LC-ωPBE-D3(BJ)/SMD//B3LYP-D4 run on water attack on the SiN_x model cluster SiH(OH)2-NHSiH3 in the aqueous phase with rupture of the Si–N bond, 3 further explicit waters, in pure water, an alternative to the lowest path found, associative path (remark: this method missed its lab check; ωB97M-V's Si-N barriers are far below those from measured etch rates) finished: activation free energy at 25 °C (largest rise from the reactants or any earlier minimum) = 85.4 kJ/mol
PBE0-D3(BJ)/SMD//B3LYP-D4 run on the aqueous oxidation of the Si-H bond of Si(SiH3)(CH3)(OH)-H (a cluster model of silicon with carbon) by HO2⁻, 3 further explicit waters, etchant at 1 mol/L, multistep oxidation (remark: this method missed its lab check) finished: activation free energy at 25 °C (largest rise from the reactants or any earlier minimum) = 59.5 kJ/mol, log10 of the per-bond transition state theory rate in s⁻¹ at 25 °C in 1 M etchant = 2.4